Simulation summary

At the r2SCAN level, the P–vacancy complex (PSi–VSi) in 3C-silicon carbide (ground-state configuration along the migration path) (remark: a rival form or path lies close; not checked against measurements) shows a defect relaxation volume for q = 0 of -8.9 Å³.
At the DD-r²SCAN level, the Al–Si complex (AlC–SiC) in cubic diamond (carbon) (global-minimum configuration found for each charge state) (remark: the pair may not be bound) shows a defect relaxation volume in charge state -1 at E_F = E_VBM of 19.4 Å³, a relaxation volume ΔV_rel of the -1 charge state, Fermi energy at the conduction band edge of 18.5 Å³, a biaxial strain coefficient of the formation energy ((001) plane, tensile strain positive) in charge state -1, Fermi energy at the valence-band maximum of -1015 meV/%, a dE_f/dε for uniaxial stress ∥ [110] (ε > 0 in tension, q = -1, E_F = E_VBM, min. over orientations) of -533 meV/% and an upper limit over orientations of the formation energy vs. tensile strain slope, uniaxial stress along [110], charge -1, Fermi energy at the valence band edge of -471 meV/%.
According to HSE06, the La–Y complex (LaZr–YZr) in zircon (ZrSiO4) (global-minimum configuration found for each charge state) (remark: not checked against measurements) has a defect relaxation volume in charge state +1 at E_F = E_VBM of 27.0 Å³ and a relaxation volume ΔV_rel of the +1 charge state, Fermi energy at the conduction band edge of 31.4 Å³.
According to r²SCAN (VASP), the Ag vacancy at the (111) coherent twin boundary in cubic Ag (silver) in Fm-3m, no. 225 has a relaxation volume at a bulk-like site far from the fault plane of -10.8 Å³.